DFT results

crystal; symmetry; case; theory; remark; result
Al2ScN3; P3m1; -; CHGNet 0.3.0+D3(BJ) (machine-learned potential); without LO-TO splitting; highest zone-center phonon 750 cm⁻¹
Co3Ni5Si8; Pm; -; DFT-PBE; -; volume 12.0 Å³ per atom
TiH2; Fm-3m; on the lattice of ZrH2; DFT-PBEsol; -; "mean distance to the nearest neighbour 2.063 Å; mean distance from the Ti site to its 8 nearest neighbours 2.063 Å"
Co9Fe4Y3B2; P6/mmm; -; DFT-PBE; -; "lattice constant a 5.044 Å; lattice constant c 10.66 Å"
Bi2PbZrO6; Pmm2; -; DFT-PBEsol; -; volume 17.2 Å³ per atom
Pd2GeSi; Pmc2_1; +2.25% shear strain between [001] and [010]; DFT-PBE; -; "mean distance to the nearest neighbour 2.478 Å; shortest distance from Ge to its first shell of neighbours 2.498 Å; longest distance from Ge to its first shell of neighbours 2.903 Å"
Bi2S3; -; sheet; DFT-PBEsol; -; mean in-plane Young's modulus of the sheet 35.16 N/m
Co3MgC2; P6_422; -; DFT-PBE; -; "lattice constant a 4.884 Å; lattice constant c 8.311 Å"